We ran PBEsol on r2SCAN geometries on an extra V atom in amorphous W39Si23N38 (relaxed from the largest voids, mean over sites) (remark: the same calculation in r2SCAN missed its lab check; a learned potential made the glass; the glass settled further at some sites; single hops understate the barrier to diffusion) and found that its barrier of the easiest single hop is 1.64 eV and its solution energy at the easiest hop's saddle (against bulk V) is 0.86 eV. When a substitutional strontium impurity at the aluminum site in cubic aluminum monophosphide (with the pure elements as reservoirs) is calculated with rev-vdW-DF2 with HSE06 band edges (remark: not converged with the cell's size; not checked against measurements), the formation energy with Fermi level in mid gap is 2.01 eV and the most stable charge with Fermi level in mid gap is -1 e.